When double perovskite NaLa2OsO6 (001) (outermost layer a half layer of La, subsurface O) is calculated with r2SCAN, the surface energy is 1.52 J/m². We ran r²SCAN+rVV10 on MgHg2Te3 (100) (space group Cmc21) (outermost layer HgTe, subsurface MgTe) and found that its surface energy is 0.22 J/m². We ran r2SCAN on the (101) surface of YAu2Si2 (space group I4/mmm) (ending in half a plane of Y over Au) and found that its surface energy is 1.12 J/m². When a (010) slab of SnO(SO4) (space group C2/c) (outermost layer 2 O, subsurface S, 2 O, O and 2 Sn) is calculated with r2SCAN, the surface energy is 1.01 J/m². When Sc2(SO4)3 (10-14) (space group R-3c) (outermost layer ScO2, subsurface O) is calculated with r2SCAN, the surface energy is 0.73 J/m². When the (100) surface of WCoB (space group Pnma) (ending in B over Co) is calculated with r2SCAN, the surface energy is 3.95 J/m². We ran r2SCAN on Fe2NiSi (110) (space group F-43m) (outermost layer Fe2NiSi, subsurface Fe2NiSi) and found that its surface energy is 2.05 J/m². When the (110) surface of La2InSi2 (space group Pbam) (ending in In over Si) is calculated with r2SCAN, the surface energy is 0.77 J/m². We ran r2SCAN on the (101) surface of V2Pd3 (space group I4/mmm) (ending in half a plane of Pd over Pd and V) and found that its surface energy is 1.98 J/m². When the (110) surface of Sb3O7F (space group Cmmm) (ending in half a plane of F over O) is calculated with r2SCAN, the surface energy is 0.68 J/m². We ran r2SCAN on NdPt (100) (space group Pnma) (outermost layer Pt, subsurface Nd) and found that its surface energy is 1.18 J/m². When Pb2As3O6Br (001) (space group P21/m) (outermost layer Br, subsurface As) is calculated with r2SCAN, the surface energy is 0.09 J/m². When LiYSiO4 (12-1) (space group P21/c) (outermost layer Li, subsurface O, O, 2 O, 2 O, O, O and LiY2Si2) is calculated with r2SCAN, the surface energy is 0.95 J/m². When Fe7Sn8 (001) (space group P2/m) (outermost layer a half layer of Fe, subsurface Sn) is calculated with r2SCAN, the surface energy is 1.00 J/m². We ran r2SCAN on BaHo2PdO5 (100) (space group P4/mbm) (outermost layer Ho, subsurface 2 O) and found that its surface energy is 1.68 J/m². We ran r²SCAN+rVV10 on ordered Cd0.5Zn0.5Se (101) (space group I-42d) (outermost layer a half layer of Se, subsurface Zn) and found that its surface energy is 0.80 J/m².